Computed values

| Compound | Symmetry | Theory | Bulk modulus [GPa] |
|---|---|---|---|
| PdInSb | P42/mmc | r²SCAN | 89 |
| tetragonal SnCeOS2 | P4/nmm | r²SCAN | 63 |
| Ac2HgS4 | C2/m | r²SCAN | 43 |
| trigonal Nb10Ge7 | P-31m | r²SCAN | 186 |